Calculated properties

We ran mBEEF on a neutral N(i) center in AgAl2Te4 [P-42m] (28-atom host supercell, chemical potentials taken from the elemental phases) (remark: doubtful: it includes the strain energy of another functional's geometry) and found that its formation energy is 0.6 eV. When a Sc(Zn) center in ZnTe [F-43m] (on 1 of 16 sublattice sites) is calculated with MACE-MPA-0 (machine-learned potential), the substitution energy is -0.7 eV.